DFT results

Within r²SCAN+rVV10, neutral Va_N (next to 4 Nb and 2 Ti) in tetragonal Ti2NbCN2 [No. 107] (54-atom supercell) is found to have a density of states within about 0.4 eV of the Fermi energy of 0.346 states/eV per atom.
monoclinic HfZr5N5 [No. 12] was studied in r2SCAN, where its density of states within about 0.4 eV of the Fermi energy equals 0.364 states/eV per atom.
Within r²SCAN+SOC, a neutral Ta-on-Si antisite (site 7 of 7) in TaSi7C8 [Cm] (32-atom cell, from the pure elements) is found to have a formation enthalpy of 2.78 eV.
Within r²SCAN+D3(BJ)-ATM, Sb_Sn (site 2 of 2) in a sheet of HfSn2PtSe8 (on 1 of 6 sublattice sites) is found to have an E_vac − E_F of 5.50 eV.
Within HSE06, a (11-20)-oriented trigonal BaZrPd2Sb2 surface [No. 164] (slab thickness = 9.1 Å) is found to have an electron affinity (EA) of 3.44 eV.
Within LDA, a (11-20)-oriented rhombohedral Ti4C3O surface [No. 166] (slab thickness = 7.6 Å) (remark: doubtful: it includes the strain energy of another functional's geometry) is found to have an E_surf of 3.41 J m⁻².
Within PBEsol, orthorhombic Co2Pt [No. 62] is found to have a density of states within about 0.4 eV of the Fermi energy of 1.109 states/eV per atom, a spin polarisation in the vicinity of the Fermi level of -51.20 % and a maximum local spin moment of 1.794 μB.
Within r2SCAN, orthorhombic YPt2Ge [No. 62] is found to have a density of states within about 0.4 eV of the Fermi energy of 0.338 states/eV per atom.
Neutral N_i in monoclinic ScHf3Te8 [No. 12] (24-atom supercell) was studied in r²SCAN+rVV10, where its density of states within about 0.4 eV of the Fermi energy equals 0.357 states/eV per atom.
Within optB88-vdW, a (110) thin film of Au4Si (thickness ≈ 8 Å, Ag substituted for the outermost Au) (remark: doubtful: so small a gap may close between the k-points) is found to have a calculated electronic band gap of 0.05 eV.
Within LDA, neutral B_S (site 1 of 3) in orthorhombic Ag2SbBS4 [No. 31] (32-atom supercell) is found to have a cell spin magnetic moment of 0.925 μB and a maximum local spin moment of 0.127 μB.
a (110)-oriented tetragonal Ti3Ni2 surface [No. 123] (slab thickness = 6.3 Å) was studied in r2SCAN, where its E_surf equals 1.85 J m⁻².
Within PBEsol, Nb4VRu [Cmmm] is found to have a R(589 nm) of 66.63 %, a n at 589 nm of 2.765, an extinction coefficient at 589 nm of 4.355, a n at 193 nm of 0.956 and an extinction coefficient at 193 nm of 2.670.
Within PET-OMat-S+D3(BJ) (machine-learned potential), PuBr3-type NdBr3 is found to have a mean atomic volume of 29.7 Å³ per atom.
Within r2SCAN, a (100) thin film of YTi2Ir2 (slab thickness of about 8 Å, indexed in the ordered cell, Ir atoms nearest the surface replaced with Rh) is found to have a density of states within about 0.2 eV of the Fermi energy of 0.874 states/eV per atom, a spin polarisation in the vicinity of the Fermi level of 29.48 % and a maximum local spin moment of 0.696 μB.
Within r2SCAN, a (110)-oriented monoclinic Mn4FeNi5 surface [No. 12] (slab thickness = 7.7 Å) is found to have an E_surf of 2.02 J m⁻².
Neutral Va_Sb in monoclinic Ga2AsSb [No. 4] (32-atom cell, chemical potentials of the pure elements) was studied in SOGGA (remark: doubtful: it includes the strain energy of another functional's geometry), where its formation enthalpy equals 0.92 eV.
Neutral Sb_Si in tetragonal Ni9SiSb2 [No. 123] (48-atom cell, chemical potentials of the pure elements) was studied in PBEsol, where its formation enthalpy equals 1.55 eV.
Within r2SCAN, Rb2SiF6 [Fm-3m] is found to have a mean atomic volume of 16.4 Å³ per atom.
Neutral Va_Te (next to 3 Zn) in a sheet of SnZnTe2 (36-atom supercell) was studied in HISS (remark: doubtful), where its ionization energy equals 4.95 eV.
Within PBEsol, C_N in hexagonal Zr3AlN2 [No. 194] (on 1 of 12 sublattice sites) is found to have a substitution energy E_sub of 1.83 eV.
Ti substituting for Sc (12-fold site) in Sc6ZnTe2 [P-62m] (1 in 18) was studied in r2SCAN, where its substitution energy E_sub equals 0.38 eV.
Within PBEsol, a (11-20)-oriented trigonal CoAl surface [No. 156] (slab thickness = 4.0 Å) is found to have a density of states within about 0.2 eV of the Fermi energy of 1.081 states/eV per atom, a spin polarisation in the vicinity of the Fermi level of -51.82 % and a maximum local spin moment of 1.629 μB.
Within r2SCAN, orthorhombic Hf3Ti3In2 [No. 25] is found to have a cell parameter a of 4.947 Å, a cell parameter along the b axis of 5.916 Å, a c lattice constant of 5.457 Å, a mass per unit volume of 9.447 g cm⁻³, a mean distance to the closest neighbouring atom of 2.939 Å and an average nearest-neighbor distance around In (CN = 12) of 3.051 Å.